- hexafluoroacetylacetone (enol) adsorbed on Si(100)-(2×1), with one Cl on each dimer atom, coverage 0.85 per nm², intact: rev-vdW-DF2//r²SCAN+rVV10 (remark: not checked against measurements) adsorption energy (negative if bound) -0.35 eV
- gas-phase reaction Ni(MeCp)2 + H2 → Ni(MeCp)H + MeCpH: ωB97M-V//PBE0-D3(BJ) (remark: not checked against measurements; oxidative addition wasn't searched) activation enthalpy at 298 K (one step, from separated reactants) 155.4 kJ/mol, Gibbs energy of activation at 298 K and 1 bar (one step, from separated reactants) 189 kJ/mol, Gibbs energy of activation at 500 K and 1 bar (one step, from separated reactants) 214 kJ/mol, Gibbs energy of activation at 700 K and 1 bar (one step, from separated reactants) 239 kJ/mol
- Σ33 [1-10](118) symmetrical tilt grain boundary in face-centered cubic aluminum: RPBE (remark: the same calculation in r2SCAN missed its lab check) grain boundary energy 0.470 J/m²
- gaseous WOCl2, name: dichlorooxotungsten: r²SCAN-D4//ωB97X-D3(BJ) (remark: not checked against measurements; a ground state's spin is unsure) vertical ionization energy 8.81 eV, adiabatic ionization energy 8.54 eV, vertical electron affinity 1.78 eV, adiabatic electron affinity 1.82 eV
- NiCp2 adsorbed on α-cristobalite SiO2(101) with 4.9 single silanols per nm², molecularly adsorbed at 0.61 per nm²: r²SCAN+rVV10 shortest nonbonded distance from adsorbate C to surface H 2.43 Å, largest change in Ni-C bond length on adsorption -0.029 Å
- fluorosilicate glass (SiOF) with 7% F (modelled as Si36F8O68), one Ne atom, at one cell's lowest site, centred 2.93 Å from the nearest atom of the undisturbed glass, closest contact Ne to O 2.94 Å: PBE0-D3(BJ) on r²SCAN+rVV10 geometries (remark: not checked against measurements; the glass is a bond-switching model) solution energy (from the free gas, negative if bound) -0.07 eV
- gas-phase ligand exchange MoH2Cp2 + AlCl3 → MoHCp2Cl + AlHCl2: r²SCAN-D4//ωB97X-D3(BJ) (remark: not checked against measurements) reaction enthalpy at 298 K 86.1 kJ/mol
- MoI$_4$(g) + 2 HCHO(g) → Mo(s) + 2 CO(g) + 4 HI(g): rev-vdW-DF2 (remark: this method missed its lab check, putting depositions too far uphill) electronic reaction energy 1.77 eV, reaction free energy with each gas at 1 bar (200 °C) -0.50 eV, reaction free energy with each gas at 1 bar (300 °C) -0.88 eV, reaction free energy with each gas at 1 bar (400 °C) -1.26 eV
- polar o-ZrO$_2$ with 6.25% of the cations replaced by Er and 1.56% of the O sites left vacant as compensation, σ = 0, Zr$_{30}$Er$_2$O$_{63}$ SQS (one configuration), monodomain, direction 1 = longest axis, direction 3 = +P defined from the fluorite structure: r2SCAN (remark: not checked against measurements) elastic constant C44 80 GPa, elastic constant C55 72 GPa, elastic constant C66 107 GPa
- am-Al$_2$O$_3$ with a surface F concentration of 7.2 at./nm², F atom (bonded to B) of intact adsorbed BF3, areal coverage of 0.90 per square nanometer: PBEsol ΔSCF on r²SCAN+rVV10 geometries (remark: its lab check passed, but had no case like this; one small patch, and a learned potential made the glass; the surface is metastable, as it has a lower form; a bond of the surface opens) core-level F 1s binding energy (from the vacuum level of the adsorbate-free surface, calibrated to one measured line) 692.65 eV
- gas-phase reaction PH2(tBu) + NH3 → PH2(NH2) + isobutane: r²SCAN-D4//PBE0-D3(BJ) (remark: not checked against measurements; the barrier from the reactants' complex may be much higher) activation enthalpy at 298 K (one step, from separated reactants) 265.8 kJ/mol
- Li$_2$IrIn [#216], (110) surface orientation, [1-10] transport direction, no grain boundaries, purely diffuse surface scattering: r²SCAN + a Boltzmann size-effect model (remark: not checked against measurements; its bulk resistivity comes from a calculation that missed its lab check) square-wire resistivity at 295 K (5 nm wide) 28.3 μΩ cm, square-wire resistivity at 295 K (10 nm wide) 18.2 μΩ cm, square-wire resistivity at 295 K (20 nm wide) 12.8 μΩ cm
- Zr2Ni2In [P4/mbm], r2SCAN structure: HSE06 + Boltzmann transport with a constant mean free path (remark: the same calculation in r2SCAN missed its lab check; so anisotropic that a polycrystal's value can lie far from the mean) ordinary weak-field Hall coefficient at 295 K (negative if electron-like) (field along a) 1.44 ×10⁻¹⁰ m³/C, ordinary weak-field Hall coefficient at 295 K (negative if electron-like) (field along c) 10.9 ×10⁻¹⁰ m³/C, ordinary weak-field Hall coefficient at 295 K (negative if electron-like) (averaged over directions) 4.61 ×10⁻¹⁰ m³/C
- 4H-silicon carbide [#186], Au$_{Si}$, polytype 4H, site Si(h), charge state 0, 3 unpaired e⁻, defect conc. 1E20/cm³, avg. over directions: HSE06 (partly with r²SCAN force constants) + T-matrix and Boltzmann transport (remark: the same calculation in r2SCAN missed its lab check; leaves out scattering by the defect's spin or reorientation; from a small supercell, whose images affect the defect strongly) reduction of the lattice thermal conductivity at 300 K 70 %, added thermal resistivity at 300 K 4.9 m K/kW
- initially bare a-InGaZnO$_4$ after replacement of 1.7 O/nm² with Br (2 Br per O replaced), reaction O(surface) + 2 HBr(g) → 2 Br(surface) + H2O(g), surface unit cell of 1.16 nm²: r²SCAN+rVV10 (remark: not checked against measurements; one patch of a glass that a learned potential made) mean reaction energy (from zero up to this coverage) -3.20 eV, mean reaction energy (from 0.9 per nm² up to this coverage) -2.95 eV
- adsorbed MoCl$_5$ on a bare monoclinic HfO$_2$ (-111) surface, coverage 0.76 per nm², reacted: split into MoCl4 (on Hf and O) and Cl (on Hf), 1 Mo-Cl bond opened: RPBE-D3//r²SCAN+rVV10 (remark: not checked against measurements; other products may be lower) reactive adsorption energy from the gas (negative if exothermic) -3.86 eV
- Cu(CH3COCHCOCH3)2 adsorbed on the (111) face of copper, acac: acetylacetonate: rev-vdW-DF2 (remark: this method missed its lab check) adsorption energy (negative if bound) -1.55 eV, formation energy (against Cu(s), CH4(g), H2O(g) and H2(g)) 10.32 eV
- gallium phosphide (GaP), V$_{Ga}$–V$_{P}$ pair, charge +1, spin 1/2, about Cs symmetry, nucleus: P with 4 Ga at 2.36 to 2.38 Å, 3.86 Å from the atom with the most spin, mean of 2 alike: r²SCAN on HSE06 geometries net spin on the atom (in its Voronoi cell) 0.044 electrons
- NH$_2$/NH-terminated β-Si$_3$N$_4$(0001) (6.0 NH$_2$/nm², 6.0 NH/nm²), etch step (*N)2(*NH)Ge(NH2) + HF(g) → (*N)2(*NH)GeF + NH3(g) (HF replacing NH2; Ge in place of the reacting Si atom), 1.50 nm² supercell: HSE06-D3(BJ)//r²SCAN+rVV10 (remark: the saddle covers only a later part of the step) calculated gap of the thin slab with its surface states (at the transition state) 4.12 eV
- sinoite (disilicon dinitride oxide), Zn$_{Si}$, spin state with total moment 1 μB for defect charge -1 and 0 μB for defect charge -2: r²SCAN + one-dimensional multiphonon theory with HSE06 coupling (remark: from an extrapolated curve; other routes probably dominate; such values missed their lab check badly, and real capture can be far faster) direct multiphonon capture cross-section at 300 K (hole capture at charge -2) 2.3e-15 cm²
- clean TiN(100), inhibitor layer of methanethiol (bound by MeSH → CH3S* + ½ H2), 1.78 nm² surface unit cell: r²SCAN+rVV10 (remark: this method missed its lab check on layers' densities and losses; its electronic state is in doubt) reaction energy per added molecule (from 3.9 to 5 per nm²) -1.18 eV, reaction energy per added molecule (from 5 to 5.6 per nm²) -1.14 eV, reaction energy per added molecule (from 5.6 to 6.2 per nm²) -0.48 eV, reaction energy per added molecule (from 6.2 to 6.7 per nm²) -0.27 eV
- H atom transfer from adsorbed HCO to the Si-terminated Mo$_3$Si(110) surface, leaving CO*: harmonic transition-state theory on rev-vdW-DF2 (remark: this method missed its lab check on barriers; the saddle is mainly another motion than the bond's breaking) log10 of the forward rate constant in s⁻¹ (200 °C) 8.9, log10 of the forward rate constant in s⁻¹ (300 °C) 9.8, log10 of the forward rate constant in s⁻¹ (400 °C) 10.5, log10 of the backward rate constant in s⁻¹ (300 °C, per site at unit coverages) 3.8
- the reaction CH2C(C)CO* → CH2CC* + CO* on Ru(10-15): harmonic transition-state theory on r²SCAN+rVV10//rev-vdW-DF2 (remark: the same calculation in rev-vdW-DF2 missed its lab check on barriers) log10 of the forward rate constant in s⁻¹ (200 °C) 11.0, log10 of the forward rate constant in s⁻¹ (300 °C) 11.6, log10 of the forward rate constant in s⁻¹ (400 °C) 12.0, log10 of the backward rate constant in s⁻¹ (300 °C, per site at unit coverages) 2.1
- pristine Rh(111), N atom (bonded to H, C and N, and to Rh of the surface) of intact adsorbed benzotriazole, areal coverage of 1.01 per square nanometer: PBEsol ΔSCF on r²SCAN+rVV10 geometries (remark: its lab check passed, but had no case like this) core-level N 1s binding energy (from the Fermi level, calibrated to one measured line) 400.38 eV